crystal; space group; system; method; remark; result; experiment
ordered Ga0.8Al0.2As; R3m, No. 160; -; DFT-PBE; -; "lattice constant a 4.074 Å; lattice constant c 49.88 Å"; -
CaCrO4 (110); I4_1/amd, No. 141; d_slab = 10.4 Å; MS2; doubtful: it includes the strain energy of another functional's geometry; surface energy 0.49 J/m²; -
CoCu (10-10); P-3m1, No. 164; d_slab = 6.4 Å; DFT-PBEsol; -; "density of states within about 0.2 eV of the Fermi level 0.808 states/eV per atom; spin polarisation near the Fermi level -58.37 %; largest spin moment on one atom 1.734 μB"; -
RuNi; -; (100)-oriented slab, approx. thickness: 8 Å, orientation: {111} (parent cubic basis), substitution: Rh for outermost Ni; DFT-PBE; -; density of states within about 0.2 eV of the Fermi level 1.501 states/eV per atom; -
W2MoGeSi5; Cm; (010) surface, 4.6 Å film; DFT-PBEsol; -; surface energy 2.32 J/m²; -
hexagonal LaCl3 (0001); -; d_slab = 6.5 Å; DFT-PBEsol; -; surface energy 0.44 J/m²; -
TiNbRu2; P4/mmm; (110) surface, 8.6 Å film; DFT-PBE; doubtful; density of states within about 0.2 eV of the Fermi level 0.790 states/eV per atom; -
rock-salt PbTe; Fm-3m, No. 225; -; DFT-PBEsol; -; "longitudinal speed of sound in a polycrystal 3.153 km/s; transverse speed of sound in a polycrystal 1.813 km/s; elastic Debye temperature 186.2 K"; longitudinal speed of sound = 2910 m/s (300 K, ultrasonic pulse-echo), transverse speed of sound = 1610 m/s, or 1.61 km/s (rock-salt, ultrasonic), Debye temperature = 125 K (cubic, single crystal)
Cu4OSe; P-43m; -; DFT-PBEsol; -; volume 16.9 Å³ per atom; -
ordered Mg0.375Cd0.125Zn0.5O; P3m1, No. 156; -; MACE-MPA-0+D3(BJ) (machine-learned potential); -; "shear modulus (Hill average) 36.01 GPa; Young's modulus (Hill average) 98.57 GPa; elastic constant C11 179.5 GPa; elastic constant C12 107.3 GPa; elastic constant C13 94.99 GPa; elastic constant C33 172.7 GPa"; -
ZnSiN2; P3m1; (11-20) surface, 9.2 Å film; PBE0@PBE; -; ionization potential 6.55 eV; -
Cu3AgI4; P-43m, No. 215; -; MACE-MPA-0 (machine-learned potential); -; volume 30.1 Å³ per atom; -
K2NaNb3O9; P3m1; -; DFT-PBE; -; calculated band gap 2.42 eV; -
Fe2CoNi; P4/mmm, No. 123; -; DFT (LDA); doubtful; density of states within about 0.4 eV of the Fermi level 1.231 states/eV per atom; -
Ti2PtNiSi4; Pm; Bi substituting for Si (site 2 of 4), 25% Bi; DFT-PBE; -; "lattice constant a 5.629 Å; lattice constant b 3.675 Å; lattice constant c 6.476 Å; mean distance from the doped site to its 9 nearest neighbours 2.942 Å; change in volume per atom 12.59 %"; -
As2SSe2; -; nanosheet; AM05; doubtful; electron affinity 4.23 eV; -